DFT results

## BeSiN2 (beryllium silicon nitride) (Pmc21)
G₀W₀@r²SCAN results
calculated least direct gap by G0W0 with spin-orbit coupling: 7.85 eV
calculated excess of the least direct gap over the band gap by G0W0 with spin-orbit coupling: 0.60 eV